Simulation summary

tetragonal AgBa₂O₄ (I4/mmm), (100) surface, 10.3 Å film / DFT (PBEsol) / calculated band-gap energy 0.0 eV
monoclinic In₈Au₂Ir₂Ca₃Sr (Cm) / r2SCAN meta-GGA / ρ_calc 8.409 g cm⁻³ / average nearest-neighbor distance 2.835 Å / lattice parameter a 8.928 Å / lattice constant b 15.75 Å / c lattice constant 5.801 Å / β angle of the conventional unit cell 112.7 °